## InGaZnO4 (indium gallium zinc oxide) in P2/m, (Al_Zn–V_Zn) defect complex, Ga and Zn ordered in rows, charge 0, spin 1/2, about C1 symmetry, nucleus: Zn with 4 O at 1.97 to 2.00 Å, 2.0 Å from the atom with the most spin
HSE results
remark: this charge is never the stable one; the isotropic part lacks core polarization
isotropic ⁶⁷Zn hyperfine coupling a: -15.3 MHz
axial ⁶⁷Zn hyperfine coupling b (A∥ = a + 2b): -1.06 MHz

## alpha-quartz SiO2 in P3221, Au on Si's site, charge 0, spin 1/2, about C1 symmetry, nucleus: Au with 4 O at 1.88 to 1.92 Å, part of the defect, 1.88 Å from the atom with the most spin
PBEsol on HSE06 geometries results
remark: transition-metal guests' couplings missed their lab check; the orbital term is left out, and may be large
isotropic ¹⁹⁷Au hyperfine coupling a: -47.0 MHz
axial ¹⁹⁷Au hyperfine coupling b (A∥ = a + 2b): -12.8 MHz

## O-precovered Ru(0001) (θ = 0.25 ML, hcp hollows, 2×2 structure), reaction Ru(dmbd)(CO)3 → C9H9O3Ru* + H* (by C-H scission, on the surface's metal atoms; Ru(dmbd)(CO)3 = tricarbonyl(2,3-dimethylbutadiene)ruthenium), at a gas pressure of 10 Pa, in a 1.01 nm² simulation cell
transition-state theory on optB88-vdW//r2SCAN+rVV10 results
remark: r2SCAN+rVV10 missed its lab check on sticking probabilities; with estimated vibrations
log10 of the rate constant of the reaction from the adsorbed state in s⁻¹ (250 °C): -2.5